| crystal | symmetry | method | result | experimental value |
|---|---|---|---|---|
| hexagonal N2SnY3 | #194 | r²SCAN+rVV10 | D_calc 6.18 g/cm3; decomposition energy (negative if stable) 49 meV/atom; energy of cohesion 5.95 eV/atom; electronic DOS g(E_F) 0.20 per eV per atom | - |
| trigonal Al2Mg2Se5 | #164 | rev-vdW-DF2 | D_calc 3.91 g/cm3; decomposition energy (negative if stable) 20 meV/atom | - |
| rhombohedral In6O12Te | #148 | r2SCAN meta-GGA | D_calc 7.16 g/cm3; decomposition energy (negative if stable) 4 meV/atom; energy of cohesion 4.39 eV/atom | - |
| tetragonal BiFS2Sr | #129 | r²SCAN+rVV10 | D_calc 5.58 g/cm3; decomposition energy (negative if stable) -6 meV/atom; energy of cohesion 4.33 eV/atom | - |
| orthorhombic Cu2HgSe2SnTe2 | #42 | r²SCAN+rVV10 | D_calc 6.61 g/cm3; decomposition energy (negative if stable) 32 meV/atom; energy of cohesion 3.09 eV/atom | - |
| Ta3O6N | Cm | r²SCAN+rVV10 | D_calc 7.93 g/cm3; decomposition energy (negative if stable) 34 meV/atom; energy of cohesion 7.52 eV/atom | - |
| orthorhombic BiInSe3 | #62 | r²SCAN+rVV10 | D_calc 6.81 g/cm3; decomposition energy (negative if stable) -3 meV/atom; energy of cohesion 3.22 eV/atom | - |
| trigonal K2O8RbTbV2 | #164 | r²SCAN+rVV10 | D_calc 3.99 g/cm3; decomposition energy (negative if stable) 2 meV/atom | - |
| trigonal FeMo2O8Tl | #147 | r²SCAN+U+rVV10 | D_calc 5.07 g/cm3; decomposition energy (negative if stable) 26 meV/atom | - |
| triclinic FeVO4 | P-1 | r²SCAN+U | D_calc 3.64 g/cm3; decomposition energy (negative if stable) 0 meV/atom | density 3650 kg/m³, or 3.65 g/cm³ |
| rhombohedral Al6C3N2 | #166 | r2SCAN meta-GGA | D_calc 3.07 g/cm3; decomposition energy (negative if stable) 52 meV/atom; energy of cohesion 5.59 eV/atom | - |
| trirutile LiO6TaW | - | r²SCAN+rVV10 | D_calc 7.74 g/cm3; decomposition energy (negative if stable) -13 meV/atom; energy of cohesion 6.65 eV/atom | - |